At the r2SCAN level, KCdAu3(CN)6 in C2 shows a density of 4.44 g/cm³, an energy above competing phases of 268 meV/atom and a cohesive energy of 4.96 eV/atom.
At the r2SCAN level, PtPdNiFe in P4₂/mmc shows a largest atomic moment of 3.47 μB, a magnetisation of 1.10 T, a size of the spin polarisation at Fermi level of 61 % and a lead of parallel spins over the best other order of 41 meV per magnetic atom.
According to r2SCAN+rVV10, Bi₂AgNa₅ in I4̄2d has an energy of formation of -0.38 eV/atom.
According to r2SCAN, Hf3Ti2Ga4 in P63/mcm has a density of 9.48 g/cm³, an energy above competing phases of 55 meV/atom, a cohesive energy of 4.94 eV/atom and a states at Fermi level of 0.68 per eV per atom.
At the r2SCAN+U+rVV10 level, MnK₃Br₅ in P6₃/mcm shows a density of 3.54 g/cm³ and an energy above competing phases of 57 meV/atom.
According to r2SCAN, LiTcIr2 in P-6m2 has a volume of 13.9 Å³/atom.
At the r2SCAN level, Bi₅TiY₃ in P6₃/mcm shows a volume of 27.5 Å³/atom.
According to r2SCAN, filled skutterudite Os₄LaP₁₂ has a net moment of 0.00 μB/atom.
According to r2SCAN+rVV10, ordered In₀.₅Ga₀.₅S in I4/mcm has a volume of 22.7 Å³/atom.
According to r2SCAN, CoFe₃ScLu in P2₁3 has a volume of 14.9 Å³/atom.
According to r2SCAN, GaAuLa in Pnma has an energy of formation of -0.86 eV/atom.
At the r2SCAN level, PtCr₆Si in Pm3̄ shows a volume of 13.6 Å³/atom.